compound & space group & case & method & remark & result \\
\hline
O2* → 2O* step on Ir(111) precovered with hexafluoroacetylacetonate (hfac) at 1.9 per nm² & - & 1.61 nm² cell, hfac: hexafluoroacetylacetonate & rev-vdW-DF2 & - & stretched O–O distance of the dissociating bond in the transition state 1.62 Å; modulus of the imaginary harmonic frequency of the transition structure on a rigid slab 389 1/cm; net atomic Bader charges summed over the adsorbate in the transition state -0.85 e; ZPE difference between transition state and initial state -0.03 eV \\
amorphous phase of In-Ga-Zn-O with 2:1:3 cation stoichiometry & - & In atom (bonded to 4 O; 3.95 Å from the defect) at an O vacancy (charge +2; the missing O was bonded to 3 In and 1 Ga; nearest metals In at 2.2 Å, In at 2.3 Å, In at 2.5 Å, Ga at 2.6 Å and Ga at 3.1 Å) & LAK on r2SCAN geometries & such values missed their lab check, which had only other elements; a learned potential made the glass & ¹¹⁵In quadrupolar coupling constant C_Q 269 MHz \\
α-Al2O3 & - & C_O–C_O pair, charge +1, spin 1/2, about C1 symmetry, nucleus: C with 1 C at 1.32 Å and 3 Al at 2.04 to 2.10 Å, part of the defect, 1.32 Å from the atom with the most spin & r2SCAN on HSE06 geometries & in a test radical the isotropic part was over 25% off the all-electron value & isotropic ¹³C hyperfine coupling constant 6.40 MHz; dipolar part of the ¹³C hyperfine interaction, (A∥ − A_iso)/2 31.1 MHz \\
fragmentation of surface-bound Al(CH3)3 into surface-bound Al(CH3)2 and CH3 on the (321) face of molybdenum initially covered by 7.2 CH3/nm² & - & periodic surface cell of 1.11 square nanometres & RPBE//rev-vdW-DF2 & the saddle has no imaginary mode on a rigid slab; the layer rearranges into a higher form than its reference, and a lower one may exist; the search may have missed a lower arrangement of the layer & transition-state energy relative to the gas-phase reactant 2.18 eV \\
an O vacancy with added S near the interface of amorphous La2O3 on amorphous SiO2 & - & 1.8 Å into the amorphous La2O3 from interface 1 & DFT-HSE06 & one site in one model; the defect moves or rebonds away from this site; a lower structure may be missing; the passivant doesn't stay bonded at the defect; includes a wider rearrangement of the stack; an unsure charge correction; its depth differs with its charge; not checked against measurements & passivation energy E_pass (orthorhombic S8 reference, negative = exothermic) at midgap Fermi level of amorphous La2O3 -1.21 eV; energy change on passivating with H2S and liberating H2 (negative if exothermic), EF at mid-gap of amorphous La2O3 -0.78 eV \\
near-interfacial V_O defect containing 2 added H atoms, m-HfO2(001) on a-SiO2 & - & m-HfO2 side of interface 1, defect-interface separation 0.7 Å & DFT-HSE06 & one site in one model & net spin magnetic moment in charge state +1 1 Bohr magnetons; largest atomic Hirshfeld spin population, on Hf, charge state +1 0.47 Bohr magnetons \\
free-standing 2H-MoS2 monolayer with As at the Mo site & - & - & dielectric-dependent range-separated hybrid r2SCAN & such values missed their lab check & transition level ε(-2/-1) measured from the VBM 2.92 eV; transition level ε(-2/-1) measured down from the CBM -0.17 eV; vacuum-referenced (-1/-2) charge transition level -3.74 eV \\
(01-12) facet of InF3 & - & ligand transfer F* + Ga(CH3)3 → CH3* + GaF(CH3)2, which hands CH3 to a top In atom (originally bonded to 6 F), in-plane supercell area: 1.17 nm2 & r2SCAN+rVV10 & the saddle may be that of another motion & carbon-indium distance in the transition-state geometry, for the bond that forms 2.16 Å; gallium-fluorine distance in the transition-state geometry, for the bond that forms 1.93 Å; r(Ga-C) at the TS, bond broken 2.97 Å; lower bound on ν‡, the imaginary frequency at the saddle point 56 1/cm \\
bare TiN(100) & - & O atom (in C11H10Co2O5; bonded to C, and to Ti of the surface; O-C 1.19 Å, O-surface Ti 2.28 Å; one of 3 alike) of the adsorbed product of the step CCTBA → CO* + C11H10Co2O5* (CCTBA dissociates at its Co-C bond), coverage 0.86 per nm² & r2SCAN+rVV10 & the product may have lower forms & perpendicular height above the outermost heavy atom of the adsorbate-free substrate 2.2 Å \\
NbC & Fm-3m & Be_C center & PBEsol on r2SCAN geometries & not checked against measurements; the ideal crystal is unstable in this method & Be impurity formation energy, referenced to bulk Be and diamond 1.50 eV \\
splitting of H2* into 2 H* on IrAl(110) terminated by both Al and Ir, with N(CH3)2 precoverage of 2.9 per nm² & - & periodic surface cell of 1.02 square nanometres & RPBE//rev-vdW-DF2 & the saddle is mainly another motion than the bond's breaking; the clean surface's value is doubtful & transition-state destabilization relative to the clean surface, both energies referenced to the gas (positive = less stable) 0.12 eV \\
amorphous In-Ga-Zn oxide (In:Ga:Zn = 3:1:2) & - & O atom (of a hydroxyl; neighbours Zn at 1.92 Å (which has 4 O), Zn at 2.03 Å (5 O), Zn at 2.15 Å (4 O); H at 0.973 Å; 0.97 Å from the defect) at interstitial H (charge +1; as a hydroxyl; nearest metals Zn at 2.4 Å, Zn at 2.5 Å, Zn at 2.7 Å, Zn at 2.8 Å and Ga at 3.1 Å) & LAK on r2SCAN geometries & such values missed their lab check; a learned potential made the glass & nuclear quadrupole coupling constant C_Q of ¹⁷O -5.99 MHz; quadrupolar asymmetry 0.65 \\